Calculated properties

[DFT-HSE06] K2Ag2TeO6 (C2/m): magnitude of the largest Ag magnetic moment within atomic spheres = 0.45 μ_B, magnitude of the largest O magnetic moment within atomic spheres = 0.18 μ_B
[DFT-HSE06] RhPbNa2F8 (#10): magnitude of the largest Rh magnetic moment within atomic spheres = 0.61 μ_B
[DFT-HSE06] K2FeAlB2P4O18H2 (#1): magnitude of the largest Fe magnetic moment within atomic spheres = 4.08 μ_B
[DFT-HSE06] NiGdB5O10 (#14): magnitude of the largest Gd magnetic moment within atomic spheres = 6.87 μ_B, magnitude of the largest Ni magnetic moment within atomic spheres = 1.74 μ_B
[DFT-HSE06] RhBaO2 (#63): magnitude of the largest Rh magnetic moment within atomic spheres = 0.28 μ_B
[DFT-HSE06] Li3Mn4O8 (C2/m): magnitude of the largest Mn magnetic moment within atomic spheres = 3.32 μ_B
[DFT-HSE06] chromium antimonate (#65): magnitude of the largest Cr magnetic moment within atomic spheres = 2.47 μ_B
[DFT-HSE06] K2NpO6 (#12): magnitude of the largest O magnetic moment within atomic spheres = 0.31 μ_B
[DFT-HSE06] VTi2Sr3O9 (#12): magnitude of the largest V magnetic moment within atomic spheres = 0.76 μ_B
[DFT-HSE06] FeCaF4 (#140): magnitude of the largest Fe magnetic moment within atomic spheres = 3.46 μ_B
[DFT-HSE06] CoZn2PoO6 (#15): magnitude of the largest Co magnetic moment within atomic spheres = 2.63 μ_B
[DFT-HSE06] MoMgF5 (#14): magnitude of the largest Mo magnetic moment within atomic spheres = 1.68 μ_B
[DFT-HSE06] CuSbF7 (Imma): magnitude of the largest Cu magnetic moment within atomic spheres = 0.82 μ_B
[DFT-HSE06] CuSO4·H2O (#2): magnitude of the largest Cu magnetic moment within atomic spheres = 0.79 μ_B
[DFT-HSE06] Co4SrBa3O12 (#25): magnitude of the largest Co magnetic moment within atomic spheres = 0.99 μ_B
[DFT-HSE06] Ca2N2S (#15): magnitude of the largest N magnetic moment within atomic spheres = 0.30 μ_B